[PBEsol ΔSCF on r²SCAN geometries] 4H-CSi, N_i–P_C complex, 4H polytype, charge 0, on the C site with 4 Si at 1.88 to 1.90 Å, atom: P with 4 Si at 2.13 to 2.16 Å, part of the defect (remark: such values missed their lab check, which had only other elements): P 2p binding energy minus that of phosphorus substituting for silicon in charge state +1 = -3.33 eV
[HSE06 ΔSCF on r²SCAN geometries] zinc-blende InP in F-43m, vacancy of In next to a vacancy of P, charge 0, atom: P with 4 In at 2.52 to 2.61 Å, 4.2 Å from the defect (remark: such values missed their lab check, which had only other elements; one k-point can split like atoms by about 0.3 eV): P 2p core-electron binding energy shift (ΔCEBE) relative to the pristine lattice = 0.34 eV